Calculations on the reaction AlMe2* → AlMe* + Me* (further dissociation; following AlMe3 → AlMe2* + Me*; the grafted Al is bonded to two Si of the surface) on bare Si(100), with buckled dimers (p(2×2)) (1.18 nm² cell) with r2SCAN+rVV10 yield a change in the cell's outward dipole (at the transition state, from the surface before the step) of 0.46 e Å, a Hirshfeld charge of the reacting Al atom (at the transition state) of 0.46 e, a Hirshfeld charge of the reacting C atom (at the transition state) of -0.21 e and a change in the cell's outward dipole (with the products adsorbed, from the surface before the step) of 0.32 e Å.